Calculated properties

potassium manganese sulfide (K₆MnS₄) (P6₃mc, hexagonal) was studied in r²SCAN+SOC, where its MAE density equals 0.0030 MJ/m³ and its MAE equals 0.0059 meV per magnetic atom. Within r²SCAN+U, barium manganese oxide (BaMn₂O₃) (Immm, orthorhombic) is found to have a magnetic moment per atom of 0.00 μB per atom. Within r²SCAN, HfFeRhSn (F-43m) is found to have a K0 of 167 GPa. cesium zinc manganese chloride (CsZnMnCl₅) (C2/c, monoclinic) was studied in HSE06, where its largest unsigned sphere-projected magnetic moment among manganese sites equals 4.43 μB. magnesium scandium aluminum oxide (MgScAlO₄) (Imma, orthorhombic) was studied in r²SCAN, where its density of states effective mass for electrons equals 1.1 m0, its effective conduction band density of states (300 K) equals 2.9e+19 cm^-3, its energy separation to the next conduction band equals 0.67 eV, its effective mass of holes equals 2.0 m0, its hole DOS effective mass equals 3.5 m0 and its VB effective density of states at 300 K equals 1.6e+20 cm^-3. Within r²SCAN, intermetallic Gd₄MgIr (F4̄3m, cubic) is found to have an average atomic basin volume of gadolinium from Bader analysis of 26.0 Å^3, an average atomic basin volume of magnesium from Bader analysis of 28.5 Å^3 and an average atomic basin volume of iridium from Bader analysis of 34.1 Å^3. Within r²SCAN, ordered CoGe₀.₅Si₀.₅ (P2₁, monoclinic) is found to have an imaginary part of the interband dielectric function at 3 eV of 9.2 and an imaginary part of the interband dielectric function at 5 eV of 14. ZrNiRhAu (Pmmm) was studied in r²SCAN, where its PDOS(EF) of zirconium 4d orbitals per eV per atom of Zr equals 0.17, its PDOS(EF) of nickel 3d orbitals per eV per atom of Ni equals 0.15, its PDOS(EF) of rhodium 4d orbitals per eV per atom of Rh equals 0.042 and its PDOS(EF) of gold 5d orbitals per eV per atom of Au equals 0.026.